Relaxed structures from a DFT study of a Si dangling bond (backed by three Si) near the interface of HfO2 on Si(001)

They can include metastable forms and reference structures, such as a clean host or a free molecule. Learned potentials proposed many of the starting structures, and made any amorphous part.

A reaction's end (FH4Hf39O90Si104, net moment 1 μB), relaxed in r2SCAN:
238
Lattice="10.8885 0 0 0 10.8885 0 -0.3885 -0.5417 31.6355" pbc="T T T"
O 1.301 9.333 0.148
O 1.18 4.122 0.228
Si 7.611 8.368 0.372
Si 0.148 10.48 0.405
Si 5.315 10.676 0.419
Si 2.404 3.06 0.53
Si 10.869 5.165 0.646
Si 2.366 8.211 0.695
Si 5.793 4.977 0.777
Si 7.371 3.178 0.89
Si 1.232 1.306 1.678
Si 9.3 9.47 1.677
Si 6.486 1.285 1.872
Si 9.299 4.009 1.923
Si 3.937 4.097 1.942
Si 6.675 6.804 1.902
Si 3.898 9.489 1.892
Si 1.118 6.731 1.969
Si 7.998 -0.046 3.118
Si 10.722 2.588 3.146
Si 2.533 0.012 3.185
Si 5.262 8.121 3.237
Si 10.599 8.139 3.19
Si 5.181 2.644 3.294
Si 2.56 5.436 3.283
Si 8.034 5.466 3.287
Si 9.341 1.292 4.542
Si 1.174 4.003 4.543
Si 1.134 9.51 4.518
Si 6.65 9.501 4.543
Si 6.613 4.051 4.568
Si 3.895 6.795 4.633
Si 3.85 1.3 4.652
Si 9.366 6.795 4.661
Si 5.277 -0.05 5.93
Si 10.681 -0.047 5.926
Si 7.995 2.675 5.904
Si 10.741 5.392 5.933
Si 2.503 8.16 5.922
Si 2.509 2.685 5.969
Si 5.255 5.408 5.954
Si 7.975 8.153 5.955
Si 1.146 1.317 7.298
Si 6.632 1.322 7.294
Si 3.891 4.046 7.321
Si 9.354 4.04 7.271
Si 1.192 6.764 7.311
Si 6.62 6.782 7.298
Si 3.896 9.489 7.28
Si 9.339 9.494 7.322
Si 2.541 -0.031 8.622
Si 8.005 5.419 8.616
Si 5.243 8.123 8.646
Si 7.98 -0.031 8.678
Si 5.267 2.677 8.661
Si 10.696 2.692 8.651
Si 2.55 5.414 8.689
Si 10.701 8.119 8.664
Si 3.877 1.313 10.012
Si 9.351 1.343 10.023
Si 1.17 4.037 10.036
Si 6.651 4.074 9.98
Si 9.346 6.746 10.028
Si 3.926 6.768 10.047
Si 1.205 9.492 9.994
Si 6.591 9.483 10.023
Si -0.137 -0.015 11.338
Si 8.01 2.744 11.35
Si 5.219 -0.041 11.38
Si 2.537 2.67 11.393
Si 5.299 5.39 11.38
Si 10.717 5.405 11.406
Si 2.557 8.143 11.37
Si 7.939 8.081 11.358
Si 6.573 1.422 12.63
Si 9.349 9.486 12.586
Si 3.934 4.022 12.728
Si 1.242 6.758 12.732
Si 1.19 1.317 12.794
Si 9.363 4.053 12.797
Si 6.622 6.72 12.808
Si 3.879 9.48 12.793
Si 7.986 0.041 13.8
Si 10.687 8.14 13.949
Si 5.265 2.686 14.135
Si 2.65 5.404 14.096
Si 5.219 8.076 14.141
Si 2.54 -0.034 14.192
Si -0.125 2.722 14.17
Si 7.996 5.365 14.205
Si 6.684 9.591 15.147
Si 9.236 1.315 15.298
Si 9.475 6.759 15.408
Si 1.117 9.413 15.422
Si 1.317 4.087 15.526
Si 3.961 1.294 15.575
Si 6.595 4.014 15.605
Si 3.926 6.715 15.643
Si 8.123 8.341 16.417
Si 10.331 10.6 16.544
Si 5.562 -0.022 16.747
Si 0.345 5.866 16.714
Si 1.986 7.617 16.654
Si 7.681 2.284 16.783
Si 2.924 2.964 16.899
Si 5.154 5.197 17.105
O 9.183 9.486 17.204
O 6.638 1.099 17.345
O 7 7.644 17.332
O 4.046 4.011 17.607
O 10.6 0.425 18.017
H 8.382 2.833 17.972
O 5.021 9.879 17.975
H 2.168 8.057 18.057
O -0.01 5.421 18.235
O 2.375 2.338 18.319
O 5.752 5.752 18.539
Hf 5.984 7.997 19.012
Hf 9.233 10.227 19.293
Hf 0.996 1.394 19.447
O 7.719 8.983 19.412
O 1.681 10.296 19.545
O 3.918 7.888 19.582
Hf 3.685 9.994 19.694
O 10.583 2.841 19.792
O 8.09 0.896 19.883
O 4.324 1.063 19.932
O 8.586 6.154 19.854
O 5.969 3.012 20.025
Hf 10.126 4.862 19.966
Hf 3.932 3.17 20.161
O 10.119 8.748 20.307
Hf 6.83 4.96 20.424
O 2.488 4.566 20.483
O 8.504 3.777 20.639
O 5.491 9.74 20.631
O 6.52 7.131 20.743
O 10.492 0.38 20.779
Hf 6.245 0.913 20.753
O 2.084 1.973 21.072
O 4.822 5.064 21.052
Hf 3.349 6.622 21.129
Hf 8.385 7.846 21.158
Hf 9.217 2.015 21.366
Hf 0.867 9.59 21.469
O 0.359 5.28 21.553
O 1.531 7.652 21.577
O 2.959 10.075 21.636
O 7.634 9.896 21.89
O 7.309 1.955 22.172
O 4.05 2.889 22.228
Hf 1.678 3.811 22.274
O 4.429 7.669 22.333
O 9.159 6.358 22.421
O 6.912 4.933 22.492
O 5.253 0.487 22.646
O -0.218 2.837 22.557
Hf 3.202 0.881 22.73
Hf 5.71 9.117 22.738
O 3.049 5.441 22.937
O 10.21 8.744 22.866
Hf 0.183 6.776 22.995
Hf 5.023 4.532 23.205
O 7.426 7.96 23.244
O 1.082 -0.226 23.258
O 9.232 0.774 23.383
O 2.048 2.272 23.692
Hf 8.635 9.761 23.702
Hf 7.854 6.012 24
Hf 0.212 1.498 24.078
Hf 6.769 1.476 24.058
O 0.889 5.054 24.082
O 1.667 7.74 24.345
O 5.975 3.242 24.437
O 6.691 10.356 24.429
O 3.316 -0.244 24.49
O 5.755 5.99 24.509
O 9.966 6.667 24.849
O 4.986 8.59 24.753
Hf 2.636 6.008 24.953
O 3.694 4.266 25.093
O 8.585 4.421 25.21
Hf 1.666 9.594 25.25
O 5.156 1.313 25.596
O 0.222 2.877 25.552
O 8.026 1.525 25.723
O 8.867 9.622 25.705
O 0.745 0.426 25.79
Hf 10.549 4.84 25.779
O 7.688 7.04 25.838
Hf 4.778 10.263 25.902
Hf 5.719 7.263 26.079
Hf 4.456 3.004 26.364
O 3.712 6.836 26.491
O 1.444 5.71 26.585
Hf 9.441 7.791 26.567
O 0.362 8.738 26.714
Hf 7.862 3.231 26.776
O 3.044 9.485 26.784
O 6.038 4.172 26.931
O 6.241 9.18 27.058
Hf 8.028 -0.169 27.313
Hf 0.51 1.831 27.341
O 2.565 2.69 27.3
O 9.781 3.437 27.425
O 9.91 6.019 27.543
O 4.521 0.292 27.944
O 9.831 0.525 27.852
O 7.12 1.677 27.993
O 6.169 6.707 28.111
Hf 2.442 6.767 28.128
O 8.93 8.925 28.212
O 1.456 0.245 28.54
O 4.745 2.937 28.737
O 3.739 5.296 28.662
Hf -0.061 9.749 28.701
Hf 3.128 9.964 28.821
O 7.816 4.212 28.924
Hf 5.747 4.911 28.891
Hf 10.338 4.703 29.039
O 1.623 8.494 29.002
O 0.635 3.001 29.062
Hf 2.604 3.587 29.13
O 4.286 8.324 29.131
O 6.939 -0.478 29.191
O 1.339 5.416 29.223
Hf 6.3 8.462 29.189
Hf 5.688 1.147 29.288
H 7.858 3.534 29.614
O 7.449 7.343 30.47
O 10.222 10.274 30.516
O 4.402 -0.105 30.597
O 2.807 2.419 30.735
F 7.025 2.202 30.807
O 5.392 4.785 30.817
O 9.791 5.094 30.884
H 2.642 7.005 31.171
O 6.029 8.979 31.531

A reaction's end (FH4Hf39O90Si104, net moment 1 μB), relaxed in r2SCAN:
238
Lattice="10.8885 0 0 0 10.8885 0 -0.3885 -0.5417 31.6355" pbc="T T T"
O 1.189 4.236 0.205
O 1.347 9.386 0.174
Si 7.631 8.382 0.383
Si 0.16 10.503 0.394
Si 5.346 10.7 0.424
Si 2.377 3.137 0.509
Si 0.016 5.326 0.622
Si 7.417 3.236 0.696
Si 5.778 5.024 0.698
Si 2.394 8.243 0.705
Si 1.217 1.368 1.648
Si 9.325 9.494 1.679
Si 6.547 1.362 1.786
Si 9.293 4.101 1.831
Si 3.948 4.144 1.916
Si 6.678 6.817 1.893
Si 3.921 9.529 1.893
Si 1.166 6.79 2.024
Si 8.017 0.014 3.083
Si 10.706 2.674 3.091
Si 2.538 0.068 3.155
Si 5.228 2.698 3.238
Si 5.282 8.156 3.231
Si 10.626 8.194 3.21
Si 2.602 5.475 3.3
Si 8.054 5.5 3.268
Si 9.355 1.356 4.505
Si 1.181 4.046 4.517
Si 6.633 4.094 4.549
Si 1.156 9.571 4.513
Si 6.67 9.553 4.515
Si 3.881 1.351 4.6
Si 3.925 6.84 4.638
Si 9.376 6.835 4.643
Si 5.29 -0.008 5.903
Si 10.695 0.013 5.905
Si 2.527 2.726 5.933
Si 8.001 2.718 5.889
Si 5.282 5.441 5.948
Si 10.752 5.43 5.918
Si 2.516 8.207 5.914
Si 7.987 8.202 5.936
Si 1.167 1.363 7.277
Si 6.64 1.36 7.276
Si 3.901 4.083 7.301
Si 9.366 4.078 7.256
Si 1.2 6.805 7.296
Si 6.639 6.825 7.285
Si 3.911 9.534 7.265
Si 9.353 9.542 7.3
Si 2.549 0.005 8.612
Si 5.273 2.712 8.648
Si 10.712 2.729 8.637
Si 8.016 5.454 8.608
Si 5.253 8.162 8.635
Si 7.987 0.002 8.665
Si 2.555 5.447 8.675
Si 10.708 8.161 8.651
Si 3.885 1.347 10.002
Si 9.363 1.376 10.005
Si 1.179 4.07 10.027
Si 6.658 4.107 9.968
Si 3.934 6.801 10.031
Si 9.355 6.782 10.016
Si 1.213 9.526 9.981
Si 6.6 9.515 10.013
Si -0.133 0.014 11.332
Si 8.015 2.771 11.339
Si 5.223 -0.015 11.374
Si 2.54 2.7 11.389
Si 5.303 5.418 11.372
Si 10.72 5.433 11.4
Si 7.942 8.11 11.355
Si 2.56 8.172 11.361
Si 6.581 1.446 12.622
Si 9.354 9.513 12.582
Si 3.936 4.052 12.723
Si 1.242 6.788 12.724
Si 1.192 1.343 12.79
Si 9.364 4.078 12.789
Si 6.622 6.747 12.803
Si 3.88 9.503 12.786
Si 7.986 0.062 13.807
Si 10.686 8.162 13.956
Si 5.268 2.709 14.132
Si 2.646 5.43 14.097
Si 5.215 8.098 14.14
Si 2.538 -0.015 14.191
Si -0.129 2.742 14.168
Si 7.994 5.384 14.203
Si 6.682 9.606 15.148
Si 9.239 1.332 15.304
Si 9.469 6.776 15.411
Si 1.117 9.43 15.429
Si 1.313 4.103 15.518
Si 3.961 1.313 15.566
Si 6.595 4.033 15.607
Si 3.923 6.736 15.645
Si 8.107 8.348 16.429
Si 10.321 -0.282 16.557
Si 0.337 5.874 16.723
Si 1.981 7.63 16.663
Si 5.552 -0.01 16.75
Si 7.679 2.301 16.79
Si 2.911 2.97 16.897
Si 5.146 5.209 17.11
O 9.172 9.49 17.197
O 6.632 1.116 17.331
O 6.97 7.651 17.319
O 4.032 4.024 17.579
O 10.584 0.422 18.024
H 8.375 2.845 17.983
O 5.005 9.891 17.96
H 2.16 8.067 18.066
O -0.015 5.414 18.232
O 2.353 2.329 18.297
O 5.742 5.753 18.539
Hf 5.984 7.987 19.039
Hf 9.226 10.216 19.31
O 7.728 8.955 19.403
Hf 0.995 1.382 19.46
O 1.675 10.283 19.536
O 3.915 7.881 19.574
Hf 3.679 9.986 19.698
O 10.57 2.822 19.785
O 8.074 0.879 19.884
O 4.316 1.055 19.926
O 8.576 6.129 19.85
O 5.966 3 20.032
Hf 10.115 4.841 19.97
Hf 3.925 3.161 20.192
O 10.122 8.727 20.299
O 2.473 4.549 20.481
Hf 6.833 4.945 20.45
O 5.501 9.726 20.614
O 8.501 3.756 20.654
O 10.484 0.361 20.78
Hf 6.232 0.908 20.762
O 6.524 7.119 20.76
O 4.813 5.05 21.049
O 2.077 1.955 21.073
Hf 3.333 6.61 21.13
Hf 8.397 7.837 21.182
Hf 9.21 1.99 21.38
Hf 0.86 9.557 21.474
O 0.343 5.253 21.552
O 1.519 7.622 21.573
O 2.954 10.05 21.629
O 7.659 9.843 21.881
O 7.308 1.928 22.184
O 4.032 2.873 22.231
Hf 1.663 3.792 22.29
O 4.424 7.657 22.326
O 9.141 6.323 22.426
O 6.902 4.906 22.502
O 5.244 0.456 22.642
O -0.226 2.805 22.562
Hf 3.192 0.845 22.746
Hf 5.723 9.091 22.737
O 3.024 5.437 22.919
O 10.197 8.705 22.85
Hf 0.161 6.737 23.01
O 1.079 -0.253 23.247
Hf 5.003 4.525 23.205
O 7.429 7.933 23.265
O 9.222 0.745 23.403
O 2.04 2.243 23.692
Hf 8.639 9.723 23.737
Hf 7.85 5.978 24.026
Hf 0.208 1.461 24.089
Hf 6.791 1.452 24.086
O 0.866 5.015 24.081
O 1.636 7.719 24.333
O 5.915 3.197 24.41
O 6.709 10.331 24.403
O 3.304 -0.266 24.502
O 5.747 5.97 24.51
O 4.992 8.584 24.745
Hf 2.608 5.988 24.939
O 9.944 6.616 24.866
O 3.673 4.257 25.043
O 8.555 4.372 25.223
Hf 1.666 9.552 25.277
O 5.188 1.273 25.613
O 0.232 2.831 25.566
O 8.877 9.562 25.726
O 0.726 0.362 25.78
O 8.012 1.495 25.758
Hf 10.516 4.775 25.824
O 7.67 7.003 25.858
Hf 4.776 10.241 25.915
Hf 5.694 7.242 26.08
Hf 4.454 2.995 26.303
O 3.666 6.849 26.46
O 1.417 5.662 26.556
Hf 9.428 7.701 26.62
O 0.368 8.653 26.745
Hf 7.841 3.216 26.84
O 3.053 9.474 26.801
O 5.997 4.154 26.902
O 6.247 9.176 27.048
Hf 8.032 -0.194 27.329
O 2.627 2.622 27.258
Hf 0.51 1.778 27.355
O 9.77 3.38 27.434
O 9.911 5.93 27.586
O 9.848 0.46 27.847
O 4.527 0.273 27.971
O 7.135 1.652 28.038
Hf 2.347 6.68 28.094
O 6.15 6.708 28.094
O 8.913 8.872 28.233
O 1.458 0.185 28.547
O 3.724 5.247 28.507
Hf -0.054 9.692 28.704
O 4.779 2.919 28.812
Hf 3.141 9.911 28.845
O 7.691 4.224 28.861
Hf 5.718 4.915 28.878
O 0.732 2.929 29.003
O 1.648 8.438 29.019
Hf 2.65 3.545 29.09
O 6.955 -0.492 29.211
Hf 10.311 4.553 29.176
O 1.367 5.314 29.224
O 4.362 8.362 29.209
Hf 6.352 8.447 29.184
Hf 5.672 1.124 29.3
H 8.059 3.608 29.55
F 9.336 3.048 30.198
O 7.462 7.335 30.496
O 10.212 10.235 30.508
O 4.396 -0.092 30.625
O 2.812 2.436 30.754
O 5.227 4.966 30.791
O 9.987 5.506 30.915
H 2.653 7.011 31.192
O 6.07 9.007 31.575

A reaction's end (FH4Hf39O90Si104, net moment 1 μB), relaxed in r2SCAN:
238
Lattice="10.8885 0 0 0 10.8885 0 -0.3885 -0.5417 31.6355" pbc="T T T"
O 1.286 4.25 0.235
O 1.343 9.362 0.172
Si 7.653 8.408 0.376
Si 0.173 10.495 0.397
Si 5.365 10.722 0.42
H 9.804 2.825 0.514
Si 2.422 3.098 0.527
Si 0.023 5.23 0.622
Si 5.758 5.041 0.749
Si 2.4 8.224 0.691
Si 7.274 3.207 0.854
Si 1.252 1.331 1.671
Si 9.395 3.805 1.682
Si 9.337 9.494 1.693
Si 6.498 1.308 1.911
Si 6.706 6.825 1.889
Si 3.945 9.502 1.873
Si 3.951 4.12 1.956
Si 1.139 6.77 1.983
Si 8.029 -0.021 3.131
Si 2.569 0.023 3.161
Si 10.758 2.589 3.166
Si 8.062 5.458 3.24
Si 5.295 8.14 3.237
Si 10.628 8.17 3.207
Si 5.197 2.673 3.314
Si 2.566 5.453 3.291
Si 1.172 9.533 4.516
Si 6.677 9.518 4.542
Si 3.866 1.312 4.645
Si 9.372 1.303 4.553
Si 1.186 4.021 4.552
Si 6.655 4.065 4.558
Si 3.922 6.809 4.621
Si 9.384 6.785 4.629
Si 5.299 -0.038 5.928
Si 10.714 -0.039 5.932
Si 8.017 2.69 5.906
Si 5.288 5.42 5.942
Si 10.755 5.404 5.936
Si 2.529 8.175 5.919
Si 7.995 8.153 5.941
Si 2.523 2.695 5.967
Si 1.166 1.331 7.303
Si 6.651 1.334 7.29
Si 3.917 4.054 7.307
Si 9.372 4.053 7.274
Si 1.21 6.779 7.304
Si 6.641 6.792 7.292
Si 3.917 9.502 7.278
Si 9.363 9.494 7.311
Si 2.558 -0.023 8.626
Si 8.018 5.426 8.619
Si 5.262 8.135 8.645
Si 8 -0.03 8.67
Si 5.285 2.688 8.66
Si 10.714 2.702 8.654
Si 2.567 5.421 8.679
Si 10.72 8.128 8.666
Si 3.895 1.323 10.01
Si 9.367 1.348 10.016
Si 1.189 4.046 10.033
Si 6.665 4.082 9.981
Si 3.941 6.775 10.038
Si 9.361 6.754 10.025
Si 1.22 9.501 9.992
Si 6.609 9.49 10.019
Si -0.124 -0.009 11.34
Si 8.022 2.747 11.348
Si 5.234 -0.037 11.38
Si 2.55 2.677 11.395
Si 5.311 5.397 11.38
Si 10.729 5.409 11.405
Si 2.569 8.149 11.367
Si 7.951 8.088 11.361
Si 6.587 1.425 12.629
Si 9.36 9.493 12.587
Si 3.943 4.032 12.728
Si 1.248 6.768 12.727
Si 1.2 1.323 12.795
Si 9.372 4.056 12.793
Si 6.63 6.727 12.808
Si 3.89 9.483 12.789
Si 7.993 0.043 13.81
Si 10.694 8.145 13.959
Si 5.277 2.693 14.135
Si 2.652 5.412 14.098
Si 5.225 8.082 14.143
Si 2.55 -0.033 14.192
Si -0.12 2.724 14.17
Si 8.003 5.367 14.206
Si 6.689 9.591 15.152
Si 9.245 1.318 15.303
Si 9.476 6.762 15.413
Si 1.127 9.416 15.428
Si 1.318 4.088 15.518
Si 3.969 1.3 15.565
Si 6.602 4.019 15.608
Si 3.929 6.723 15.641
Si 8.118 8.337 16.433
Si 10.334 10.598 16.555
Si 5.559 -0.02 16.75
Si 0.345 5.862 16.72
Si 1.989 7.617 16.661
Si 7.688 2.288 16.792
Si 2.918 2.957 16.891
Si 5.149 5.2 17.104
O 9.187 9.481 17.195
O 6.642 1.102 17.328
O 6.982 7.644 17.324
O 4.035 4.015 17.564
O 10.595 0.424 18.016
H 8.388 2.833 17.981
O 5.006 9.883 17.958
H 2.168 8.052 18.064
O -0.008 5.412 18.23
O 2.359 2.314 18.286
O 5.738 5.751 18.531
Hf 5.976 7.993 19.032
Hf 9.234 10.225 19.3
O 7.719 8.979 19.399
Hf 1 1.392 19.46
O 1.674 10.287 19.534
O 3.909 7.877 19.571
Hf 3.677 9.989 19.699
O 10.579 2.834 19.78
O 8.579 6.144 19.837
O 8.091 0.892 19.873
O 4.338 1.049 19.927
O 5.98 3.007 20.018
Hf 10.116 4.853 19.97
Hf 3.95 3.156 20.209
O 10.117 8.736 20.296
Hf 6.832 4.946 20.437
O 2.487 4.546 20.482
O 5.489 9.709 20.613
O 8.508 3.77 20.655
O 6.52 7.12 20.74
O 10.491 0.371 20.775
Hf 6.255 0.872 20.768
O 2.094 1.96 21.067
O 4.82 5.049 21.051
Hf 3.341 6.606 21.132
Hf 8.386 7.843 21.161
Hf 9.213 2.001 21.378
O 0.355 5.276 21.539
Hf 0.862 9.574 21.472
O 1.527 7.641 21.572
O 2.954 10.062 21.629
O 7.618 9.905 21.877
O 7.308 1.933 22.172
O 4.065 2.865 22.242
Hf 1.666 3.805 22.281
O 4.422 7.662 22.323
O 9.145 6.349 22.405
O 6.907 4.943 22.485
O 5.246 0.452 22.639
O -0.22 2.824 22.552
Hf 3.201 0.86 22.743
O 10.19 8.737 22.842
Hf 5.698 9.107 22.753
O 3.045 5.424 22.93
Hf 0.168 6.765 22.995
Hf 5.029 4.52 23.224
O 7.423 7.967 23.234
O 1.081 -0.247 23.255
O 9.238 0.764 23.369
O 2.044 2.256 23.677
Hf 8.626 9.759 23.703
Hf 7.841 6.013 24.006
Hf 0.213 1.477 24.084
Hf 6.784 1.489 24.084
O 0.871 5.039 24.052
O 1.647 7.726 24.34
O 6.033 3.264 24.406
O 6.684 10.356 24.439
O 3.304 -0.257 24.491
O 5.729 6 24.501
O 4.971 8.591 24.75
O 9.943 6.659 24.829
Hf 2.63 5.985 24.945
O 3.678 4.231 25.094
O 8.558 4.427 25.193
Hf 1.662 9.572 25.262
O 0.258 2.86 25.535
O 5.121 1.346 25.562
O 8.029 1.523 25.723
O 8.884 9.614 25.69
O 0.728 0.397 25.791
Hf 10.524 4.803 25.759
O 7.656 7.042 25.834
Hf 4.789 10.281 25.892
Hf 5.679 7.255 26.093
Hf 4.38 2.985 26.426
O 1.415 5.66 26.535
O 3.668 6.823 26.489
Hf 9.416 7.769 26.563
O 0.359 8.7 26.732
Hf 7.793 3.297 26.81
O 3.06 9.473 26.778
O 5.936 4.204 26.888
O 6.239 9.193 27.036
Hf 8.019 -0.131 27.278
O 2.496 2.704 27.344
O 9.769 3.378 27.343
Hf 0.478 1.828 27.357
O 9.894 5.987 27.498
O 4.491 0.329 27.917
O 9.821 0.493 27.858
O 7.073 1.696 27.938
Hf 2.326 6.67 28.11
O 6.121 6.733 28.114
O 8.901 8.894 28.205
O 1.437 0.222 28.544
O 4.725 2.959 28.732
O 7.827 4.323 28.729
O 3.669 5.301 28.699
Hf -0.063 9.719 28.684
Hf 3.137 9.942 28.79
Hf 5.857 4.886 28.876
Hf 10.074 4.622 29.009
O 1.654 8.464 29
O 0.52 2.974 29.094
O 6.954 -0.432 29.159
Hf 2.496 3.627 29.159
O 1.189 5.369 29.162
Hf 6.388 8.491 29.158
Hf 5.668 1.184 29.264
O 4.411 8.478 29.259
O 7.498 7.374 30.491
O 10.22 10.234 30.514
O 4.456 -0.002 30.651
O 2.801 2.427 30.737
F 6.911 2.204 30.832
O 5.366 4.838 30.804
O 9.79 5.162 30.903
H 2.652 6.992 31.173
O 6.119 9.056 31.591

A reaction's end (FH4Hf39O90Si104, net moment 1 μB), relaxed in r2SCAN:
238
Lattice="10.8885 0 0 0 10.8885 0 -0.3885 -0.5417 31.6355" pbc="T T T"
O 1.328 9.358 0.163
O 1.179 4.165 0.265
Si 7.638 8.408 0.388
Si 0.159 10.491 0.393
Si 5.362 10.735 0.426
Si 2.397 3.095 0.535
Si 10.871 5.225 0.634
Si 2.392 8.23 0.69
Si 5.799 5.011 0.752
Si 7.373 3.199 0.853
Si 1.231 1.33 1.669
Si 9.326 9.494 1.697
Si 6.51 1.327 1.907
Si 9.305 4.037 1.897
Si 3.95 4.125 1.939
Si 6.681 6.831 1.898
Si 3.926 9.522 1.874
Si 1.136 6.763 1.975
Si 8.015 -0.019 3.134
Si 10.721 2.618 3.136
Si 2.543 0.031 3.171
Si 5.272 8.15 3.236
Si 10.621 8.166 3.204
Si 5.19 2.682 3.307
Si 2.57 5.458 3.286
Si 8.035 5.479 3.277
Si 9.354 1.321 4.544
Si 1.179 4.024 4.536
Si 1.152 9.537 4.521
Si 6.661 9.522 4.544
Si 3.856 1.323 4.64
Si 6.62 4.08 4.579
Si 3.905 6.821 4.627
Si 9.373 6.807 4.647
Si 5.284 -0.03 5.926
Si 10.696 -0.024 5.926
Si 7.998 2.701 5.908
Si 10.747 5.407 5.93
Si 2.512 8.182 5.924
Si 7.981 8.168 5.95
Si 2.512 2.704 5.962
Si 5.262 5.432 5.957
Si 1.155 1.339 7.299
Si 6.635 1.342 7.292
Si 3.895 4.064 7.315
Si 9.36 4.06 7.272
Si 1.195 6.783 7.307
Si 6.628 6.803 7.299
Si 3.904 9.511 7.28
Si 9.348 9.511 7.314
Si 2.545 -0.014 8.626
Si 8.007 5.434 8.62
Si 5.249 8.144 8.649
Si 7.985 -0.019 8.675
Si 5.27 2.697 8.661
Si 10.703 2.71 8.653
Si 2.55 5.429 8.688
Si 10.706 8.138 8.664
Si 3.882 1.33 10.012
Si 9.356 1.357 10.017
Si 1.174 4.052 10.037
Si 6.654 4.089 9.981
Si 3.929 6.783 10.041
Si 9.349 6.763 10.026
Si 1.209 9.508 9.992
Si 6.597 9.499 10.023
Si -0.135 -0.002 11.341
Si 8.012 2.755 11.349
Si 5.222 -0.029 11.382
Si 2.538 2.684 11.398
Si 5.301 5.404 11.381
Si 10.717 5.417 11.408
Si 7.94 8.095 11.364
Si 2.558 8.157 11.369
Si 6.578 1.432 12.63
Si 9.351 9.499 12.589
Si 3.934 4.038 12.729
Si 1.238 6.774 12.729
Si 1.19 1.329 12.796
Si 9.362 4.064 12.796
Si 6.62 6.733 12.81
Si 3.879 9.49 12.791
Si 7.985 0.05 13.811
Si 10.686 8.151 13.96
Si 5.269 2.699 14.136
Si 2.644 5.418 14.1
Si 5.215 8.088 14.145
Si 2.54 -0.027 14.194
Si -0.129 2.731 14.172
Si 7.994 5.373 14.209
Si 6.683 9.595 15.152
Si 9.238 1.323 15.306
Si 9.469 6.766 15.415
Si 1.12 9.42 15.43
Si 1.312 4.093 15.52
Si 3.962 1.304 15.566
Si 6.595 4.023 15.61
Si 3.922 6.727 15.645
Si 8.112 8.341 16.433
Si 10.327 10.602 16.556
Si 0.339 5.866 16.722
Si 1.982 7.622 16.664
Si 5.553 -0.017 16.75
Si 7.68 2.293 16.795
Si 2.913 2.961 16.893
Si 5.144 5.203 17.107
O 9.179 9.485 17.195
O 6.634 1.107 17.331
O 6.975 7.646 17.323
O 4.031 4.018 17.569
O 10.592 0.423 18.018
H 8.379 2.838 17.985
O 5.003 9.884 17.957
H 2.161 8.056 18.068
O -0.01 5.412 18.232
O 2.356 2.317 18.288
O 5.737 5.752 18.534
Hf 5.978 7.991 19.035
Hf 9.234 10.221 19.304
O 7.724 8.971 19.399
Hf 1 1.389 19.461
O 1.675 10.285 19.533
O 3.911 7.877 19.571
Hf 3.679 9.988 19.697
O 10.578 2.831 19.78
O 8.579 6.139 19.838
O 8.089 0.888 19.875
O 4.335 1.049 19.925
O 5.98 3.003 20.02
Hf 10.117 4.849 19.972
Hf 3.948 3.156 20.205
O 10.121 8.732 20.296
Hf 6.834 4.944 20.439
O 2.488 4.546 20.482
O 5.494 9.712 20.611
O 8.508 3.766 20.656
O 6.522 7.119 20.745
O 10.492 0.367 20.777
Hf 6.251 0.88 20.765
O 2.094 1.959 21.066
O 4.822 5.047 21.051
Hf 3.344 6.605 21.133
Hf 8.39 7.84 21.165
Hf 9.214 1.997 21.378
O 0.357 5.271 21.541
Hf 0.865 9.569 21.471
O 1.529 7.636 21.573
O 2.957 10.058 21.627
O 7.63 9.888 21.876
O 7.31 1.931 22.175
O 4.065 2.863 22.238
Hf 1.67 3.802 22.283
O 4.424 7.661 22.323
O 9.149 6.342 22.408
O 6.91 4.933 22.489
O 5.251 0.449 22.637
O -0.217 2.82 22.552
Hf 3.205 0.854 22.742
Hf 5.707 9.102 22.749
O 10.196 8.73 22.844
O 3.048 5.424 22.929
Hf 0.172 6.759 22.997
Hf 5.029 4.517 23.221
O 7.429 7.958 23.24
O 1.086 -0.252 23.253
O 9.239 0.757 23.37
O 2.048 2.25 23.676
Hf 8.632 9.75 23.707
Hf 7.847 6.004 24.009
Hf 0.217 1.471 24.079
Hf 6.79 1.481 24.086
O 0.878 5.035 24.055
O 1.652 7.722 24.34
O 6.014 3.249 24.413
O 6.691 10.348 24.431
O 3.31 -0.263 24.49
O 5.737 5.991 24.503
O 9.95 6.652 24.834
O 4.98 8.582 24.75
Hf 2.635 5.985 24.946
O 3.681 4.232 25.086
O 8.566 4.416 25.195
Hf 1.669 9.567 25.262
O 0.266 2.855 25.53
O 5.137 1.327 25.567
O 8.034 1.516 25.726
O 8.886 9.603 25.695
O 0.733 0.39 25.786
Hf 10.533 4.797 25.764
O 7.665 7.03 25.84
Hf 4.795 10.269 25.894
Hf 5.688 7.247 26.094
Hf 4.402 2.983 26.402
O 1.425 5.655 26.54
O 3.677 6.819 26.492
Hf 9.424 7.757 26.571
O 0.364 8.697 26.733
Hf 7.811 3.289 26.817
O 3.065 9.469 26.779
O 5.951 4.197 26.889
O 6.247 9.186 27.037
Hf 8.03 -0.14 27.282
Hf 0.496 1.82 27.346
O 2.52 2.691 27.324
O 9.786 3.368 27.345
O 9.904 5.975 27.507
O 4.508 0.316 27.923
O 9.834 0.488 27.856
O 7.09 1.691 27.946
Hf 2.337 6.664 28.117
O 6.132 6.729 28.116
O 8.912 8.889 28.21
O 1.448 0.216 28.544
O 4.734 2.95 28.733
O 7.84 4.325 28.723
O 3.693 5.302 28.702
Hf -0.054 9.714 28.686
Hf 3.146 9.939 28.792
Hf 5.869 4.881 28.876
Hf 10.088 4.603 29.024
O 1.66 8.459 29.001
O 0.557 2.964 29.079
Hf 2.531 3.619 29.14
O 6.963 -0.44 29.163
O 1.213 5.352 29.169
Hf 6.388 8.485 29.162
Hf 5.681 1.178 29.266
O 4.412 8.467 29.261
H 9.407 2.587 30.173
O 7.487 7.374 30.503
O 10.214 10.248 30.511
O 4.454 0.002 30.65
O 2.785 2.454 30.748
F 6.964 2.187 30.832
O 5.404 4.807 30.806
O 9.796 5.192 30.905
H 2.656 7.003 31.175
O 6.107 9.059 31.601
